First-principles data

Q: What does LAK on r2SCAN geometries give for an H atom (of a hydroxyl; nearest O at 1.005 and 1.68 Å; its O has Ga at 1.88 Å (which has 4 O), Zn at 1.93 Å (4 O)) at interstitial H (charge +1; as a hydroxyl; nearest metals Ga at 2.5 Å, Zn at 2.5 Å, Zn at 2.9 Å, In at 3.1 Å and In at 3.4 Å) in a-InGaZnO4 at a low density of 5.24 g/cm³ (remark: such values missed their lab check, which had only other elements; a learned potential made the glass)?
A: The ²H C_Q is 0.181 MHz and the ηQ is 0.14.

Task: estimate the LAK on r2SCAN geometries result for an H atom (of a hydroxyl; nearest O at 0.980 and 2.09 Å; its O has Zn at 2.16 Å (which has 4 O), In at 2.31 Å (6 O), In at 2.34 Å (6 O)) at interstitial H (charge -1; as a hydroxyl; nearest metals Zn at 2.5 Å, In at 2.6 Å, In at 2.6 Å, In at 3.0 Å and In at 3.3 Å) in a-In–Ga–Zn–O with cation ratio In:Ga:Zn = 10:1:1 (remark: such values missed their lab check, which had only other elements; a learned potential made the glass; it may ionize in a larger cell; metals trap two of the electrons, and in HSE06 such forms are almost never as stable as charge +1).
Answer: ²H C_Q 0.256 MHz and ηQ 0.07